Simulation summary

According to PBEsol, InGaN2 (#160) has a bulk modulus K of 155 GPa.
According to PBEsol, K4CdSb2 (R-3m) has a bulk modulus K of 14 GPa.
At the PET-OMAD-S (machine-learned potential) level, VZrTiN3 (#107) shows a bulk modulus K of 254 GPa.
At the PET-OMAD-S (machine-learned potential) level, Ru3Ir (Pm-3m) shows a bulk modulus K of 330 GPa.
According to PBEsol, TaNbC (P3m1) (1 + 1 superlattice) has a bulk modulus K of 254 GPa.
At the PBEsol level, Na3LiCl4 (#221) shows a bulk modulus K of 27 GPa.
According to PBEsol, Ti2NbC2N (#107) has a bulk modulus K of 295 GPa.
At the PBEsol level, GaAl2N3 (#156) (ε_biax = -1% in the (0001) plane) shows a bulk modulus K of 211 GPa.